Calculated properties

At the r2SCAN molecular dynamics level, the recoil ejection of F from the surface of H-terminated Si(111) (initially one H per surface Si) with 0.9 H atoms per nm² replaced by F (topmost F, bonded to 1 surface Si atom, initial velocity along the outward normal, 1.15 nm² supercell, T = 0 K) (remark: this method missed its lab check on differences between elements' cohesive energies; from the kinematics of one elastic head-on hit from behind, so not a sputtering threshold) shows a lowest helium-ion bombardment energy capable of producing the threshold recoil of 11.3 eV, a lowest neon-ion bombardment energy capable of producing the threshold recoil of 6.51 eV, a lowest argon-ion bombardment energy capable of producing the threshold recoil of 7.44 eV, a lowest krypton-ion bombardment energy capable of producing the threshold recoil of 10.8 eV, a lowest xenon-ion bombardment energy capable of producing the threshold recoil of 14.7 eV and a knock-on threshold (incident electron energy) of 53.5 keV. According to r2SCAN molecular dynamics, the recoil ejection of Cl from the surface of initially bare Cu(110), then modified (added Cl: 2.8 per nm²) (kick along the outward normal to the Cl atom, which has 2 Cl-Cu bonds to the surface and is outermost, 0.72 nm² cell at 0 K) (remark: this method missed its lab check on differences between elements' cohesive energies; from the kinematics of one elastic head-on hit from behind, so not a sputtering threshold) has a lowest helium-ion bombardment energy capable of producing the threshold recoil of 10.7 eV, a lowest neon-ion bombardment energy capable of producing the threshold recoil of 4.23 eV, a lowest argon-ion bombardment energy capable of producing the threshold recoil of 3.93 eV, a lowest krypton-ion bombardment energy capable of producing the threshold recoil of 4.68 eV, a lowest xenon-ion bombardment energy capable of producing the threshold recoil of 5.84 eV and a knock-on threshold (incident electron energy) of 59.7 keV. According to r2SCAN molecular dynamics, the recoil ejection of F from the surface of α-quartz SiO2(0001) with 9.7 geminal silanols per nm², then modified (added HF: 0.7 per nm²) (kick along the outward normal to the F atom, which has 1 F-Si bond to the surface and lies 2.44 Å below the highest atom, 1.44 nm² cell at 0 K) (remark: not checked against measurements; from the kinematics of one elastic head-on hit from behind, so not a sputtering threshold) has a lowest helium-ion bombardment energy capable of producing the threshold recoil of 17.4 eV, a lowest neon-ion bombardment energy capable of producing the threshold recoil of 10.0 eV, a lowest argon-ion bombardment energy capable of producing the threshold recoil of 11.5 eV, a lowest krypton-ion bombardment energy capable of producing the threshold recoil of 16.6 eV, a lowest xenon-ion bombardment energy capable of producing the threshold recoil of 22.7 eV and a knock-on threshold (incident electron energy) of 80.4 keV.